Simulation summary

optB88-vdW//rev-vdW-DF2 gives the reaction Sc(acac)3* → Sc(CH3C(O)CHC(CH2)O)(acac)2* + H* on Al/Sc-terminated Al3Sc(111) precovered with 2.5 CH3CH(CH2)CH3 per nm² (2.03 nm² cell, acac: acetylacetonate) (remark: the same calculation in rev-vdW-DF2 missed its lab check on clean surfaces' barriers; it binds differently on the clean surface) an energy of the transition state less that on the clean surface, both relative to the gas of 0.69 eV.
DD-RSH-CAM gives a Mo interstitial in MgZnO2 (space group Pmc21, No. 26) (chemically ordered alloy) (remark: a lower state may be missing; the guest may have taken a host atom's site; less sure for a partly filled d or f shell; the host's gap may be too wide; this method missed its lab check) a transition level above valence band (+4/+3) of 2.89 eV and a transition level below conduction band (+4/+3) of 2.84 eV.
r2SCAN molecular dynamics gives one impact of a neutral 50 eV Ar atom on hydroxylated monoclinic HfO2(001), with 7.6 bridging OH per nm², after adding 7.6 HF per nm² (incident along the normal, aimed at a point 0.1 Å from the highest Hf atom, on a line that passes 0.70 Å from F at the top and 1.99 Å from H at the top, slab at 0 K, depths below the host's highest atom, negative above it) (remark: the total energy wasn't well conserved; one trajectory, not a mean) a kinetic energy of the projectile (at 0.8 fs) of 50.02 eV, a kinetic energy of the projectile (at 5 fs) of 49.88 eV, a kinetic energy of the projectile (at 9.2 fs) of 48.20 eV, a kinetic energy of the projectile (at 13.4 fs) of 38.79 eV, a kinetic energy of the projectile (at 16.1 fs) of 29.03 eV and a kinetic energy of the projectile (at 19.1 fs) of 21.69 eV.
TASK on r2SCAN geometries predicts that lead-doped germanium (Fd-3m) with a substitutional dopant concentration of 3.4×10²⁰ cm⁻³ (0.781 at.%) (neutral dopants arranged periodically, fixed undoped r2SCAN cell, without spin-orbit interaction, E_c evaluated at L) (remark: not checked against measurements) has a shift of the valence band edge on doping (aligned at the host's cores) of 0.026 eV, a spectral weight kept by the valence band edge of 98 %, a share of the valence band edge on Pb of 1.6 %, a shift of the conduction band edge on doping (aligned at the host's cores) of 0.000 eV, a spectral weight kept by the conduction band edge of 99 % and a share of the conduction band edge on Pb of 0.8 %.
PBEsol ΔSCF on HSE06 geometries predicts that an Al atom (bonded to 4 O at 1.66 to 1.92 Å; 2.3 Å from the defect's centre; 4.2 Å into the amorphous Al2O3 from the interface at the N face (000-1) of GaN) at interstitial H (charge +1; 2.1 Å into the amorphous Al2O3 from the interface at the N face (000-1) of GaN) in a stack of (0001) GaN capped with Al2O3 (remark: atoms' shifts narrowly missed their lab check; one small model of the interface; the glass has partly ordered; includes a wider rearrangement of the stack; the frozen core made Al's shifts 12% off in test molecules) has a core-level Al 2p binding-energy shift (relative to the mean line inside the amorphous Al2O3 without the defect) of 0.27 eV, an initial-state part of the Al 2p shift (relative to the mean line inside the amorphous Al2O3 without the defect) of 0.22 eV and a final-state (screening) part of the Al 2p shift (relative to the mean line inside the amorphous Al2O3 without the defect) of 0.05 eV.
r2SCAN with semicore states gives an O atom (bonded to 1 In, 1 Ga and 2 Zn at 1.89 to 2.28 Å) in amorphous 2:1:3 indium-gallium-zinc oxide (quenched, defect-free, sample ID 4) (remark: such values missed their lab check; a learned potential made the glass; the sign means little, as η is near 1) a quadrupole coupling C_Q of ¹⁷O of 2.25 MHz.
r2SCAN-D4//ωB97X-D3(BJ) gives the gas-phase protolysis Ta(CH3)Cl4 + HCl → TaCl5 + CH4 (remark: the same calculation in ωB97M-V missed its lab check on activation energies) an activation enthalpy at 298 K (from separated reactants, singlet path) of 13.7 kJ/mol.
optB86b-vdW on r2SCAN geometries gives vacancy-mediated migration of Bi in TaC (space group Fm-3m, No. 225) (substituting for C, as a complex with a vacant C site) (remark: not checked against measurements; activation energies built on it missed their lab check) a migration barrier (in all three dimensions) of 4.02 eV and a top of the highest hop in which the guest moves (above the lowest guest-vacancy pair) of 3.77 eV.
DFT (r2SCAN) gives an H atom (neighbours Ga at 1.65 Å (which has 4 O), In at 2.12 Å (4 O); nearest O at 2.45 and 2.53 Å) at an O vacancy holding one H (charge +1; as H on metal; the missing O was bonded to 1 In and 2 Ga; nearest metals Ga at 1.9 Å, In at 2.2 Å, Ga at 2.4 Å, Ga at 2.9 Å and Ga at 3.5 Å) in amorphous indium-gallium oxide (1:1 In:Ga) (remark: such values missed their lab check, which had only other elements; a learned potential made the glass) a quadrupole coupling C_Q of ²H of 0.069 MHz and a field-gradient asymmetry η of 0.03.
DFT (PBEsol) predicts that the band of the O-H stretch of hydrogen-bonded OH bonded to Si (the lower in wavenumber of 2 such; one mode per cell) at the reacting site before the step O-H* + (O)2Hf(C5H5)(NMe2)* → (O)3Hf(C5H5)* + HNMe2 (earlier: HfCp(NMe2)3 binds at O-H and loses NMe2 as HNMe2, then the grafted group loses NMe2 as HNMe2 to another O-H) on a-SiO2 surface at a coverage of 4.1 OH/nm² (in-plane cell area of 1.5 nm²) (remark: not checked against measurements; one small patch, and a learned potential made the glass; rough, from few k-points) has an infrared intensity (per cell, summed over both in-plane directions) of 2200 km/mol.
r2SCAN on HSE06 geometries predicts that Bi at the Ti position in anatase (TiO2) (charge 0, spin 1/2, about D2d symmetry, nucleus: O with 2 Ti at 1.97 to 1.99 Å and 1 Bi at 2.18 Å, 2.18 Å from the atom with the most spin, mean of 2 alike) (remark: this charge is never the stable one) has a quadrupole coupling eQVzz/h of ¹⁷O of 3.37 MHz and a net spin on the atom (in its Voronoi cell) of 0.107 electrons.
hybrid DFT (HSE06) gives the complex formed by interstitial N and Sc at the Al position in wurtzite AlN (charge +1, spin 1, about Cs symmetry, nucleus: Sc with 6 N at 2.02 to 2.55 Å, part of the defect, 2.14 Å from the atom with the most spin) (remark: transition-metal guests' couplings missed their lab check) an isotropic ⁴⁵Sc hyperfine coupling a of -1.48 MHz and an axial ⁴⁵Sc hyperfine coupling b (A∥ = a + 2b) of 2.87 MHz.
ωB97M-V/SMD//B3LYP-D4 gives the aqueous cleavage of the Si-Si bond of SiHF-Si on an edge of a ten-atom silicon cage capped with H, as on a (100) face (a cluster model of silicon), by F⁻ with NH4⁺ (associative mechanism, 3 additional explicit waters, preformed etchant complex at 1 mol/L) (remark: this method missed its lab check; no saddle was found, so a constrained structure stands in for it) a Gibbs energy of the first transition state relative to the separated reactants (Si-F forms, 25 °C) of 28.2 kJ/mol.
HSE06+D3(BJ) + transition-state theory with a kT/h prefactor gives an O dangling bond (backed by two Hf) near the interface of amorphous HfO2 on monolayer MoS2 (1.4 Å into the amorphous HfO2 from interface 2, total charge 0, reaction: O-H + H′2 → O-H′ + HH′) (remark: one path at one site in one model; not checked against measurements) a log10 of the zero-point-corrected forward rate per second (at 125 °C) of -2.8, a log10 of the zero-point-corrected forward rate per second (at 400 °C) of 3.8, a log10 of the zero-point-corrected reverse rate per second (at 125 °C) of -3.2 and a log10 of the zero-point-corrected reverse rate per second (at 400 °C) of 3.6.
PBEsol ΔSCF on HSE06 geometries gives a Si atom (bonded to 4 O at 1.58 to 1.70 Å; 2.3 Å from the defect's centre; 0.9 Å into the amorphous SiO2 from the interface) at interstitial H (charge +1; 1.7 Å into the amorphous SiO2 from the interface) in a stack of amorphous Hf0.5Zr0.5O2 on amorphous SiO2 (remark: atoms' shifts narrowly missed their lab check; one small model of the interface; the frozen core made Si's shifts 12% too large in test molecules) a core-level Si 2p binding-energy shift (relative to the same atom without the defect) of 0.96 eV, an initial-state part of the Si 2p shift (relative to the same atom without the defect) of 0.90 eV and a final-state (screening) part of the Si 2p shift (relative to the same atom without the defect) of 0.06 eV.
hybrid DFT (HSE06) predicts that an Ag interstitial in β-Si3N4 (space group P63/m, No. 176) (charge 0, spin 1/2, about C3h symmetry, nucleus: N with 3 Si at 1.73 to 1.74 Å, 5.23 Å from the atom with the most spin, mean of 3 alike) has an isotropic ¹⁴N hyperfine coupling a of 1.17 MHz, an axial ¹⁴N hyperfine coupling b (A∥ = a + 2b) of 0.08 MHz, a quadrupole coupling eQVzz/h of ¹⁴N of -2.37 MHz, a field-gradient asymmetry η of 0.10, a net spin on the atom (in its Voronoi cell) of 0.002 electrons and a net p spin on the atom (in its PAW sphere) of 0.001 electrons.
r2SCAN+rVV10//rev-vdW-DF2 gives the reaction Ir(MeCp)(chd)* → Ir(chd)* + (MeCp)* on Ir(111) precovered with 5.6 CO per nm² (1.61 nm² cell, chd: 1,3-cyclohexadiene) (remark: the same calculation in rev-vdW-DF2 missed its lab check on clean surfaces' barriers; the clean surface's value is doubtful; DFT didn't follow the whole path; it binds differently on the clean surface; the clean surface's cell may differ in width) an energy of the transition state less that on the clean surface, both relative to the gas of 0.89 eV.
r2SCAN on HSE06 geometries gives Pd at the Zr position in m-ZrO2 (charge -1, spin 1/2, about C1 symmetry, nucleus: O with 1 Pd at 1.97 Å and 2 Zr at 2.03 to 2.13 Å, 1.97 Å from the atom with the most spin) a quadrupole coupling eQVzz/h of ¹⁷O of -5.74 MHz and a net spin on the atom (in its Voronoi cell) of 0.015 electrons.
HSE06 on r2SCAN geometries predicts that GaAlAs2 (P-4m2) with Mg on 12.5% of the Ga sites (1.4×10²¹ cm⁻³) (ordered alloy, periodic array of neutral dopants, at the undoped r2SCAN lattice, no spin-orbit coupling) (remark: this method missed its lab check) has a calculated change in the band gap (undoped host with as many holes in jellium) of -0.009 eV, a rise of the absorption edge (undoped host with as many holes in jellium) of 0.376 eV, an optical effective mass (undoped host with as many holes in jellium) of 0.494 m_e and a unscreened plasma energy (undoped host with as many holes in jellium) of 1.95 eV.
hybrid DFT (HSE06) gives the complex formed by O at the N position and C at the B position in BN (space group F-43m, No. 216) (charge +1, spin 1/2, about C3v symmetry, nucleus: O with 3 B at 1.53 Å, part of the defect, 2.16 Å from the atom with the most spin) a principal ¹⁷O hyperfine value (smallest in size) of -95.6 MHz, a principal ¹⁷O hyperfine value (middle in size) of -95.6 MHz, a principal ¹⁷O hyperfine value (largest in size) of -136 MHz and a core-polarization part of the isotropic ¹⁷O hyperfine coupling of 9.26 MHz.
RPBE gives Ge transport along the coincidence interface of Ru(0001) with TiN(111), Ti-terminated (16:13 coincidence cell, rotation angle 13.9°, TiN strained by 0.3% and 0.3%) (remark: the same calculation in r2SCAN missed its lab check; an idealized interface) a segregation energy from its most stable site in bulk Ru (negative if bound) of -0.63 eV.
LAK on r2SCAN geometries gives an O atom (bonded to 3 In; 3.84 Å from the defect) at an O vacancy (charge 0; the missing O was bonded to 4 In; nearest metals In at 1.7 Å, In at 2.0 Å, In at 2.3 Å, In at 2.7 Å and In at 3.4 Å) in non-crystalline In2O3 (remark: such values missed their lab check; a learned potential made the glass) a quadrupole coupling C_Q of ¹⁷O of 5.01 MHz.
DFT (r2SCAN) predicts that an In atom (bonded to 5 O; 3.63 Å from the defect) at interstitial H (charge -1; as H on metal; nearest metals In at 1.8 Å, Ga at 2.5 Å, Ga at 2.8 Å, Ga at 2.9 Å and Ga at 3.0 Å) in amorphous indium-gallium oxide (2:1 In:Ga) (remark: not checked against measurements; a learned potential made the glass; usually not the lowest form at this charge; includes a lasting rearrangement of the glass; without the cell's charged background, about 0.2 eV higher per unit of positive charge; with the core hole its sign may differ) has an initial-state In 1s binding-energy shift (relative to its element's mean in the defect-free film) of 0.53 eV and an initial-state In 1s binding-energy shift (relative to the same atom without the defect) of 0.15 eV.
RPBE on r2SCAN geometries predicts that Y at the Al position in RhAl (space group Pm-3m, No. 221) (chemical potentials bounded by the elemental phases or spontaneous vacancy formation, competing compounds not considered) (remark: not checked against measurements) has a solution energy (Rh-rich, Y from bulk Y) of -0.42 eV and a solution energy (Al-rich, Y from bulk Y) of 1.17 eV.
RPBE on rescaled r2SCAN geometries predicts that a C interstitial in W (space group Pm-3n, No. 223) (p(CH4) = p(H2) = 1 bar, assuming no compound formation) (remark: the same calculation in r2SCAN missed its lab check on heats of solution) has a log10 of the solubility in C atoms per host atom (100 °C) of -32.5, a log10 of the solubility in C atoms per host atom (400 °C) of -15.4 and a log10 of the solubility in C atoms per host atom (800 °C) of -7.3.
rev-vdW-DF2 gives Mo(C6H6)(CO)3 adsorbed on Mo(110) precovered with 9.1 CO per nm² (1.75 nm² cell) (remark: this method missed its lab check on clean surfaces) an adsorption energy (negative if bound) of -4.78 eV.
r2SCAN+rVV10 gives (0001)-oriented wurtzite Al0.67Sc0.33N between shorted (111)-oriented platinum electrodes (8 cation planes thick, ordered alloy with zigzag chains of the rarer cation, fcc Pt strained to fit the film, abrupt single-domain model, with Ta in place of the metal of the electrode's first plane at its top interface, polarized away from the top interface, planes counted from the interface that the polarization points away from) (remark: not checked against measurements; an electrode reconstructed) a density of states at the Fermi level in cation plane 7 of 0.0098 per eV per cation and a density of states at the Fermi level in cation plane 8 of 0.020 per eV per cation.
PBEsol on HSE06 geometries gives an O vacancy (charge +2; 5.2 Å into the amorphous Al2O3 from the interface; nearest its centre are O at 1.6 Å, Al at 2.0 Å and Al at 2.1 Å) in a stack of a-Al2O3 on a-In3GaZn2O8 (remark: atoms' shifts narrowly missed their lab check; one small model of the interface; includes a wider rearrangement of the stack) an initial-state O 1s binding-energy shift caused by the defect (one atom 1.6 Å from the defect's centre) of 0.80 eV, an initial-state Al 2p binding-energy shift caused by the defect (one atom 2.0 Å from the defect's centre) of 0.47 eV, an initial-state Al 2p binding-energy shift caused by the defect (one atom 2.1 Å from the defect's centre, the lower in value of 2 sorts there) of 0.63 eV, an initial-state Al 2p binding-energy shift caused by the defect (one atom 2.1 Å from the defect's centre, the higher in value of 2 sorts there) of 0.73 eV, an initial-state O 1s binding-energy shift caused by the defect (one atom 2.1 Å from the defect's centre) of 1.10 eV and an initial-state O 1s binding-energy shift caused by the defect (one atom 2.2 Å from the defect's centre) of 1.09 eV.
rev-vdW-DF2 gives the CoH* → Co* + H* step on the (110) surface of CoSi2 with mixed Co/Si termination (remark: this method missed its lab check) an activation barrier from the adsorbed reactant of 0.30 eV.
transition-state theory on rev-vdW-DF2//r2SCAN+rVV10 predicts that the reaction C (second layer) + Si (top layer) → C (top layer) + Si (second layer) (direct exchange between the top two layers; the two bonded atoms swap places directly, with no adatom or vacancy to help) on clean Si(001)-2×1 at an in-plane strain of +1.5% (A = 2.44 nm² per surface cell) (remark: not checked against measurements; the reference surface relaxed to a lower form) has a log10 of the rate constant of crossing the barrier in s⁻¹ (400 °C) of 1.7, a log10 of the rate constant of crossing the barrier in s⁻¹ (600 °C) of 4.4, a log10 of the rate constant of crossing the barrier in s⁻¹ (800 °C) of 6.1 and a log10 of the rate constant of crossing the barrier in s⁻¹ (1000 °C) of 7.2.
ωB97X-D3(BJ) gives the reactant complex of the gas-phase ligand exchange BHBr2 + BH3 → BH2Br + BH2Br (multiplicity = 1) an entropy at 298 K and 1 bar relative to the separated reactants of -156.3 J/(mol K), a B-B distance (additional bond between the two reactants) of 1.76 Å, a B-B Mayer bond order (additional bond between the two reactants) of 0.46, a H-B distance (additional bond between the two reactants) of 1.31 Å, a H-B Mayer bond order (additional bond between the two reactants) of 0.47 and a total Hirshfeld charge on the first reactant's atoms of 0.00 e.
ωB97X-D3(BJ) predicts that gaseous MnCp(CO)(PH3)⁺ (sextet, cation of: carbonyl(cyclopentadienyl)(phosphine)manganese) (remark: a ground state's spin is unsure) has a Hirshfeld spin population on the carbonyl ligand of 0.08 and a Hirshfeld spin population on the phosphine ligand of 0.10.